Rb4Zn6Ga4SiBi12 in I-43m
functional: r²SCAN
ΔE_f: -0.18 eV/atom

chalcopyrite AgInTe2, temperature: 300
functional: derived from AMSET without the carriers' screening of phonons (r2SCAN's bands fitted to HSE06's, with spin-orbit coupling), and from the phonons' Boltzmann equation (r2SCAN)
figure of merit zT at 600 K and optimal hole doping, with κ_l scaled from its 300 K value: 0.76